Calculated properties

NbAsO5 [Cc] / SevenNet-l3i5 (machine-learned potential) / lowest optical-branch frequency at the BZ center (negative for an imaginary mode): 117.8 cm⁻¹
BiO₆Pb₂Sc [Amm2] / MACE-MPA-0 (machine-learned potential) / lowest optical-branch frequency at the BZ center (negative for an imaginary mode): -45.94 cm⁻¹
NbReB [Fmmm] / SevenNet-l3i5 (machine-learned potential) / lowest optical-branch frequency at the BZ center (negative for an imaginary mode): 94.54 cm⁻¹
Ge₉Si [R3m] / PET-MAD-S 1.6 (machine-learned potential) / lowest optical-branch frequency at the BZ center (negative for an imaginary mode): 43.85 cm⁻¹
As₃SbSe₃Te₃ [Pm] / PBE+D3(BJ) / lowest optical-branch frequency at the BZ center (negative for an imaginary mode): 28.46 cm⁻¹
NbP [I41md], +1.6% biaxial strain in the (001) plane / PBE / lowest optical-branch frequency at the BZ center (negative for an imaginary mode): 173.0 cm⁻¹
Al₅As₃P₂ [R3m] / GFN1-xTB (tight binding) / lowest optical-branch frequency at the BZ center (negative for an imaginary mode): 39.22 cm⁻¹
Al₂AsGaSb₂ [Imm2], at 1.5 GPa / r2SCAN / lowest optical-branch frequency at the BZ center (negative for an imaginary mode): 67.89 cm⁻¹
HfSb₂SrTe₂ [P4mm], -0.75% biaxial strain in the (100) plane / PBEsol / lowest optical-branch frequency at the BZ center (negative for an imaginary mode): 50.18 cm⁻¹
GeO₄Zr [Cmmm], -1% uniaxial strain along [010] / PBEsol / lowest optical-branch frequency at the BZ center (negative for an imaginary mode): 115.8 cm⁻¹ / direction-averaged optical dielectric constant: 4.930 / orientationally averaged refractive index in the long-wavelength limit: 2.220
wurtzite MgTe [P63mc], +0.75% biaxial strain in the (0001) plane / optB88-vdW / lowest optical-branch frequency at the BZ center (negative for an imaginary mode): 49.95 cm⁻¹
I₃PbTl [Pm3̄m], at 4 GPa / rVV10 / lowest optical-branch frequency at the BZ center (negative for an imaginary mode): -46.51 cm⁻¹
AgCuS₃Th [Cmcm], on the lattice of KThCuS3 / SevenNet-0 (machine-learned potential) / lowest optical-branch frequency at the BZ center (negative for an imaginary mode): 16.52 cm⁻¹
In₂SSe [P3m1], at 6 GPa / PBE+D3(BJ) / lowest optical-branch frequency at the BZ center (negative for an imaginary mode): 31.50 cm⁻¹
AsCd₂Cl [P3m1], +2.4% biaxial strain in the (0001) plane, other dimensions held / PBE / lowest optical-branch frequency at the BZ center (negative for an imaginary mode): 21.76 cm⁻¹
AlAs₂Ga [P3m1], -2.4% biaxial strain in the (0001) plane / GFN1-xTB (tight binding) / lowest optical-branch frequency at the BZ center (negative for an imaginary mode): 39.49 cm⁻¹
AuCuInSn [P3m1] / PET-MAD-S 1.6 (machine-learned potential) / lowest optical-branch frequency at the BZ center (negative for an imaginary mode): 76.75 cm⁻¹
AgCu₂Ni [R3m] / EAM (force field) / lowest optical-branch frequency at the BZ center (negative for an imaginary mode): 53.61 cm⁻¹
AlO₄P [I4̄], +2.4% uniaxial strain along [110] / MACE-MPA-0 (machine-learned potential) / lowest optical-branch frequency at the BZ center (negative for an imaginary mode): 94.06 cm⁻¹
Ca6SnBiN2 [Fm-3m] / r2SCAN / lowest optical-branch frequency at the BZ center (negative for an imaginary mode): 83.92 cm⁻¹
Si₄Ta₃Zr [Pmm2] / PET-OMAD-S (machine-learned potential) / lowest optical-branch frequency at the BZ center (negative for an imaginary mode): 21.99 cm⁻¹
CSe₂Ti₂ [I4/mmm], on the lattice of Ti2CS2 / rVV10 / lowest optical-branch frequency at the BZ center (negative for an imaginary mode): 145.7 cm⁻¹
S₆Se₄W₅ [Cm] / PET-OMat-S+D3(BJ) (machine-learned potential) / lowest optical-branch frequency at the BZ center (negative for an imaginary mode): 57.95 cm⁻¹
Li3AgCl4 [R-3m] / SevenNet-l3i5+D3(BJ) (machine-learned potential) / lowest optical-branch frequency at the BZ center (negative for an imaginary mode): 50.64 cm⁻¹
GeSiW [I4mm] / PBEsol / lowest optical-branch frequency at the BZ center (negative for an imaginary mode): 186.0 cm⁻¹
C₇Sn [R3] / GFN1-xTB (tight binding) / lowest optical-branch frequency at the BZ center (negative for an imaginary mode): 145.0 cm⁻¹
B₂InN₃ [Cmc2₁] / PBEsol / lowest optical-branch frequency at the BZ center (negative for an imaginary mode): 85.85 cm⁻¹
InLiY₆ [P6̄m2] / vdW-DF2 / lowest optical-branch frequency at the BZ center (negative for an imaginary mode): -47.66 cm⁻¹
Li2Bi2Se3S [Imm2] / PET-MAD-S 1.6 (machine-learned potential) / lowest optical-branch frequency at the BZ center (negative for an imaginary mode): -89.50 cm⁻¹
Li₂MnO₈V₃ [P6₃mc] / MACE-MPA-0 (machine-learned potential) / lowest optical-branch frequency at the BZ center (negative for an imaginary mode): -331.4 cm⁻¹
Al2TeSe [R3m] / CHGNet 0.3.0+D3(BJ) (machine-learned potential) / lowest optical-branch frequency at the BZ center (negative for an imaginary mode): 15.08 cm⁻¹
TiMoN2 [P-3m1] / SevenNet-l3i5 (machine-learned potential) / lowest optical-branch frequency at the BZ center (negative for an imaginary mode): -146.3 cm⁻¹